Calculated properties

Task: estimate the r²SCAN result for Ga₅Ni₇ (Immm, No. 71).
Answer: modulus of rigidity (G) 56 GPa and Young's modulus of elasticity 153 GPa

Q: What does r2SCAN+rVV10 give for Br₆Cs₂GePb (P2₁/m, No. 11)?
A: The modulus of rigidity (G) is 5.6 GPa and the Young's modulus of elasticity is 14.6 GPa.

Q: What does r²SCAN give for Co₄Fe₅Si₃ (P3m1, No. 156)?
A: The modulus of rigidity (G) is 122.9 GPa and the Young's modulus of elasticity is 316 GPa.

Task: estimate the r2SCAN+rVV10 result for Cl₅NNa₂ORu (Pmn2₁, No. 31).
Answer: modulus of rigidity (G) 5.8 GPa and Young's modulus of elasticity 15.9 GPa

Task: estimate the r2SCAN+rVV10 result for HgO₃Pb₂ (C2/c, No. 15).
Answer: modulus of rigidity (G) 13.5 GPa and Young's modulus of elasticity 35.3 GPa

Q: What does r²SCAN give for Be₂DyPt₃ (P6/mmm, No. 191)?
A: The modulus of rigidity (G) is 103 GPa and the Young's modulus of elasticity is 259 GPa.

In experiments on BaTiO3 (P4mm), the Young's modulus is 110 GPa (298 K, poled ceramic). In experiments on BaTiO3 (tetragonal, P4mm), the shear modulus is 67 GPa (293 K, polycrystal average from single-crystal data).
Q: What does r2SCAN+rVV10 give for rhombohedral barium titanium oxide (R3m, No. 160)?
A: The modulus of rigidity (G) is 55 GPa and the Young's modulus of elasticity is 143 GPa.

Task: estimate the r²SCAN result for CsO₂Y (P6₃/mmc, No. 194).
Answer: modulus of rigidity (G) 44 GPa and Young's modulus of elasticity 113 GPa

Task: estimate the r²SCAN result for layered perovskite BaLa₄O₁₅Ti₄.
Answer: modulus of rigidity (G) 83 GPa and Young's modulus of elasticity 214 GPa

Task: estimate the r²SCAN result for sodium orthotantalate (Na₃TaO₄) (P2/c, No. 13).
Answer: modulus of rigidity (G) 52 GPa and Young's modulus of elasticity 129 GPa

Task: estimate the r²SCAN result for gamma-lithium metaborate.
Answer: modulus of rigidity (G) 121 GPa and Young's modulus of elasticity 293 GPa

Q: What does r²SCAN give for MgHg(CO3)2 (R-3)?
A: The modulus of rigidity (G) is 34 GPa and the Young's modulus of elasticity is 92 GPa.

Task: estimate the r²SCAN result for NaCu4P2 (P42/mnm).
Answer: modulus of rigidity (G) 52 GPa and Young's modulus of elasticity 134 GPa

Q: What does r²SCAN give for TcZr₂ (I4/mmm, No. 139)?
A: The modulus of rigidity (G) is 54.9 GPa and the Young's modulus of elasticity is 144 GPa.

Task: estimate the r²SCAN result for Au₂O₄Pd (I4₁/a, No. 88).
Answer: modulus of rigidity (G) 48 GPa and Young's modulus of elasticity 131 GPa

Q: What does r²SCAN give for PoSn₂Te (P4/mmm, No. 123)?
A: The modulus of rigidity (G) is 29 GPa and the Young's modulus of elasticity is 71 GPa.

Task: estimate the r²SCAN result for disodium tin trioxide (Na₂SnO₃) (C2/m, No. 12).
Answer: modulus of rigidity (G) 61.7 GPa and Young's modulus of elasticity 152 GPa

Task: estimate the r2SCAN+rVV10 result for SrBr₂·H₂O (Pnma, No. 62).
Answer: modulus of rigidity (G) 15 GPa and Young's modulus of elasticity 40 GPa

Task: estimate the r2SCAN+U result for AlInMoO₆ (P321, No. 150).
Answer: modulus of rigidity (G) 84 GPa

Q: What does r²SCAN give for C₂NiSc (Amm2, No. 38)?
A: The modulus of rigidity (G) is 104.6 GPa and the Young's modulus of elasticity is 263 GPa.

Q: What does r2SCAN+rVV10 give for AuCs₂F (Cmcm, No. 63)?
A: The modulus of rigidity (G) is 4.4 GPa and the Young's modulus of elasticity is 12.3 GPa.

Q: What does r²SCAN give for NiSiTa (Pnma, No. 62)?
A: The modulus of rigidity (G) is 108 GPa and the Young's modulus of elasticity is 281 GPa.

Q: What does r²SCAN give for fergusonite LaNbO4 (C2/c)?
A: The modulus of rigidity (G) is 39 GPa and the Young's modulus of elasticity is 103 GPa.

Task: estimate the r2SCAN+rVV10 result for TiMoO2(PO4)2 (P4/n).
Answer: modulus of rigidity (G) 65 GPa and Young's modulus of elasticity 149 GPa